{"compound": "SnSr3H2", "space_group": "Cmcm", "method": "ωB97X", "computed direct gap Eg,dir [eV]": 4.070}